DFT results

Task: estimate the PBEsol result for PdNiSi (P6_3/mmc, no. 194).
Answer: enthalpy of formation -0.57 eV atom⁻¹

Q: What does PBEsol give for Cs2LiInBr6 (P4/mmm, no. 123)?
A: The enthalpy of formation is -1.48 eV atom⁻¹.

Task: estimate the rVV10 result for VMoCl6 (P-31m, no. 162).
Answer: enthalpy of formation -1.25 eV atom⁻¹

Task: estimate the MACE-MPA-0+D3(BJ) (machine-learned potential) result for Ba2InSbO6 (P4/mmm, no. 123).
Answer: enthalpy of formation -2.34 eV atom⁻¹

Task: estimate the PBE+D3 result for GaAl2N3 (Cm, no. 8) (ordered Cm structure with 39% unlike-atom pairs) (remark: doubtful: it includes the strain energy of another functional's geometry).
Answer: enthalpy of formation -1.10 eV atom⁻¹

Task: estimate the PBE result for Li2TaVO6 (R-3, no. 148).
Answer: enthalpy of formation -2.43 eV atom⁻¹

Task: estimate the PBEsol result for TaNbO5 (P2/m, no. 10).
Answer: enthalpy of formation -2.81 eV atom⁻¹

Task: estimate the PET-OMAD-S (machine-learned potential) result for CdHgZn2Se4 (P3m1, no. 156).
Answer: enthalpy of formation -0.50 eV atom⁻¹

Q: What does PET-OMAD-S (machine-learned potential) give for Al5P3As2 (I-4m2, no. 119)?
A: The enthalpy of formation is -0.51 eV atom⁻¹.

Q: What does LAK give for GaNbO4 (P21/c) (remark: doubtful: it includes the strain energy of another functional's geometry)?
A: The enthalpy of formation is -2.37 eV atom⁻¹.

Task: estimate the PET-MAD-S 1.6 (machine-learned potential) result for Ag5Al3Sb4 (Pmm2, no. 25).
Answer: enthalpy of formation 0.18 eV atom⁻¹

Q: What does MACE-MPA-0 (machine-learned potential) give for HfTiNi2Si4 (Pm, no. 6)?
A: The enthalpy of formation is -0.42 eV atom⁻¹.

Task: estimate the PBEsol result for Sn2GeSi (R3m, no. 160).
Answer: enthalpy of formation 0.17 eV atom⁻¹

Task: estimate the PBE result for MgNbOs2C4 (P4mm, no. 99).
Answer: enthalpy of formation 0.45 eV atom⁻¹

Task: estimate the PET-OMat-S (machine-learned potential) result for ZrW3Si2Ge2 (Pmm2) (remark: doubtful: it relaxed to a cell whose proportions differ from the given one's by over 8%).
Answer: enthalpy of formation -0.03 eV atom⁻¹

Q: What does LDA give for BAlAsSb (R3m) (remark: doubtful: it includes the strain energy of another functional's geometry)?
A: The enthalpy of formation is 0.05 eV atom⁻¹.

Task: estimate the LDA result for W3Mo (Pm-3m).
Answer: enthalpy of formation 0.49 eV atom⁻¹

Q: What does r²SCAN give for WVMo2O8 (Pmmm, no. 47) (remark: doubtful: it includes the strain energy of another functional's geometry)?
A: The enthalpy of formation is -2.19 eV atom⁻¹.

Task: estimate the BLYP result for CdPbS2 (P-4m2, no. 115).
Answer: enthalpy of formation -0.62 eV atom⁻¹

Task: estimate the PBE+U result for tetragonal scheelite bismuth vanadate (I4_1/a, no. 88).
Answer: enthalpy of formation -2.14 eV atom⁻¹

Task: estimate the PBEsol result for Ti2GeSi3 (C222, no. 21) (remark: doubtful: it includes the strain energy of another functional's geometry).
Answer: enthalpy of formation -0.61 eV atom⁻¹

Task: estimate the SevenNet-l3i5 (machine-learned potential) result for CaCuHfO4 (I4mm, no. 107).
Answer: enthalpy of formation -2.42 eV atom⁻¹

Task: estimate the PBEsol result for Mg4Zn4S5Se3 (R3m, no. 160).
Answer: enthalpy of formation -1.02 eV atom⁻¹

Q: What does PBE give for CaMgAsBr (Pmm2) (remark: doubtful: it relaxed to a cell whose proportions differ from the given one's by over 8%)?
A: The enthalpy of formation is -1.07 eV atom⁻¹.